Simulation summary

Compound	Space group	Theory	Average DOS within approximately ±0.2 eV of the Fermi level [states/eV per atom]
Ni2CuGa3	P-3m1	SCAN	0.282
SnC	Imm2	DFT-r2SCAN	0.196
ScNi4Al	Cmmm	HSE03	0.380
Mo2TiTe6	R-3	DFT-r2SCAN	0.438